Computed values

Na-substituted perovskite KTaO3 (2 Na on K sites per 8 formula units), single quasi-random supercell, zero stress | GGA-PBEsol (remark: not checked against measurements) | E_form from 0.75 perovskite-type KTaO3 and 0.25 perovskite-type NaTaO3: 22.9 meV per formula unit